First-principles data

Crystal	Symmetry	Case	Functional	Remark	Result
Heusler GaCo2Hf	-	-2% [111] uniaxial strain	MACE-MPA-0 (machine-learned potential)	without LO-TO splitting	highest-frequency Γ mode without LO–TO splitting 222 cm^-1
Cd2KCsOSe2	Cm, no. 8	-	r2SCAN meta-GGA	-	CBM effective mass 0.24 m_0
OsGe	P213	-	LMBJ	-	calculated min. direct gap 0.455 eV
Mn3ZnTe4	R3m, no. 160	-	HSE06 hybrid DFT	not the ground state	directional harmonic mean hole mass ⟨1/m_h*⟩⁻¹ 0.272 m_0; largest on-site spin moment 4.704 μ_B
lutetium orthoniobate (LuNbO4)	Cmc21, no. 36	-	r2SCAN+rVV10	-	atomic volume 12.8 Å^3/atom
Au3Ni	P4/mmm, no. 123	ε_biax = -1.5% in the (001) plane	HSE06 hybrid DFT	-	calculated VBM–CBM gap 0.00 eV
Cu2B2STe3	C2	-	GGA-PBEsol	doubtful	low-frequency dielectric constant 12.4
Al3InSi2O10	Pnn2	-	LMBJ	-	calculated min. direct gap 6.592 eV
MgNiZn	Imma	-	r2SCAN meta-GGA	-	room-temperature resistivity 8.0 μΩ-cm
K2Rb2SeS	Pmn21, no. 31	ε_biax = +0.5% in the (010) plane	r2SCAN meta-GGA	-	longest K–neighbour distance in the first coordination sphere 3.310 angstrom; ε_⊥ (normal to the (010) plane) -0.452 %
GaBiO3	Cm, no. 8	-	revM06	-	calculated VBM–CBM gap 5.20 eV
NiGeO3	R3c, no. 161	-	r2SCAN meta-GGA	not the ground state	lowest q = 0 optical phonon frequency ν_opt (minus sign if imaginary) 197.8 cm^-1
Sn3GeS2Se6	P3m1, no. 156	-	r2SCAN+D3(BJ)	-	atomic volume 24.6 Å^3/atom
CdHfN2	R-3m	-	GAM	-	atomic volume 13.2 Å^3/atom
YSi2NbO8	I-4m2, no. 119	-	HSE06 hybrid DFT	-	calculated VBM–CBM gap 4.24 eV
Pb3Sn2S4Se	R3m	+1.6% biaxial strain in the (0001) plane	DFT-LDA	-	energy difference ΔE with respect to the unstrained lattice 3.417 meV atom⁻¹; mean in-plane normal stress in the tension-positive convention 1.405 GPa
TiZrLa2Ge2	Immm, no. 71	-	r2SCAN meta-GGA	-	ΔH_f -0.69 eV per atom
CdHf	P4/nmm, no. 129	-	r2SCAN+SOC	-	calculated VBM–CBM gap 0.00 eV
Si7C	Amm2, no. 38	ε_biax = -3% in the (010) plane	MACE-MPA-0 (machine-learned potential)	-	atomic volume 17.0 Å^3/atom
CuHg7	Fmmm, no. 69	-	r2SCAN meta-GGA	-	ΔH_f 0.14 eV per atom
AuK5I4	C2/m, no. 12	-	GGA-PBEsol	-	Debye temperature Θ_D from the average sound velocity 123.6 K
Hf2Se	P63/mmc	-	HSE06 hybrid DFT	-	atomic volume 20.9 Å^3/atom
Pb2Ca6NF	Fm-3m, no. 225	-	DFT-LDA	-	longitudinal sound velocity v_l (polycrystalline) 4.698 km s⁻¹; polycrystalline transverse sound velocity 2.939 km s⁻¹; Debye temperature Θ_D from the average sound velocity 343.0 K
Ta3ZrSi4Te4	I4mm, no. 107	-	SOGGA11	-	density of states within about 0.4 eV of the Fermi energy 0.391 states/eV per atom